Simulation summary

Crystal	Space group	Case	Method	Result	expt.
AgGaSe2	#115	-	DFT (PBEsol)	elastic stiffness c44 24.24 GPa; polycrystalline Poisson's ratio ν (Hill average) 0.366; polycrystalline longitudinal sound velocity 3.878 km/s; isotropic aggregate VS 1.781 km/s; θD^el 205.8 K	AgGaSe2 (chalcopyrite, I-42d): Debye temperature 156 K
LuNiPb	#186	-	PET-OMat-S (machine-learned potential)	elastic stiffness c44 49.49 GPa; polycrystalline Poisson's ratio ν (Hill average) 0.312; polycrystalline longitudinal sound velocity 3.268 km/s; isotropic aggregate VS 1.707 km/s; θD^el 206.4 K	-
SnGeSi10	#156	-	DFT (PBEsol)	elastic stiffness c44 46.93 GPa; polycrystalline Poisson's ratio ν (Hill average) 0.254; Vickers hardness predicted by an empirical model 7.471 GPa; polycrystalline longitudinal sound velocity 6.992 km/s; isotropic aggregate VS 4.014 km/s; θD^el 479.0 K	-
LaCrO4	#88	-	PET-OMat-S (machine-learned potential)	elastic stiffness c44 42.41 GPa; polycrystalline Poisson's ratio ν (Hill average) 0.351; polycrystalline longitudinal sound velocity 5.760 km/s; isotropic aggregate VS 2.761 km/s; θD^el 386.6 K	-
Ag5Au2	#139	-	EAM (force field)	elastic stiffness c44 46.18 GPa; polycrystalline Poisson's ratio ν (Hill average) 0.375; polycrystalline longitudinal sound velocity 3.415 km/s; isotropic aggregate VS 1.526 km/s; θD^el 199.3 K	-
MgCu2SnTe4	#121	-	PET-OMat-S+D3(BJ) (machine-learned potential)	elastic stiffness c44 23.12 GPa; polycrystalline Poisson's ratio ν (Hill average) 0.351; polycrystalline longitudinal sound velocity 3.588 km/s; isotropic aggregate VS 1.719 km/s; θD^el 186.8 K	-
TaSi7C3Ge5	#160	-	PET-MAD-S 1.6 (machine-learned potential)	elastic stiffness c44 47.31 GPa; polycrystalline Poisson's ratio ν (Hill average) 0.287; polycrystalline longitudinal sound velocity 6.237 km/s; isotropic aggregate VS 3.408 km/s; θD^el 438.3 K	-
BaCu2Al	#166	-	SevenNet-l3i5 (machine-learned potential)	elastic stiffness c44 9.09 GPa; polycrystalline Poisson's ratio ν (Hill average) 0.337	-
BiGaCl6	#148	-	SevenNet-0 (machine-learned potential)	elastic stiffness c44 17.89 GPa; polycrystalline Poisson's ratio ν (Hill average) 0.179; polycrystalline longitudinal sound velocity 2.993 km/s; isotropic aggregate VS 1.871 km/s; θD^el 203.8 K	-
MgCdS2	#123	fixed MgCdSe2 cell	DFT (PBEsol)	elastic stiffness c44 36.93 GPa; polycrystalline Poisson's ratio ν (Hill average) 0.235; polycrystalline longitudinal sound velocity 4.495 km/s; isotropic aggregate VS 2.646 km/s; θD^el 314.1 K	-
CaNi2GeSi	P4/nmm	-	DFT (PBEsol)	elastic stiffness c44 57.74 GPa; polycrystalline Poisson's ratio ν (Hill average) 0.322; polycrystalline longitudinal sound velocity 5.636 km/s; isotropic aggregate VS 2.890 km/s; θD^el 388.3 K	-
Y3PdNiCuGa3	#174	fixed Y3PdNiCuAl3 cell	SevenNet-0 (machine-learned potential)	elastic stiffness c44 16.99 GPa; polycrystalline Poisson's ratio ν (Hill average) 0.417; polycrystalline longitudinal sound velocity 3.844 km/s; isotropic aggregate VS 1.447 km/s; θD^el 182.1 K	-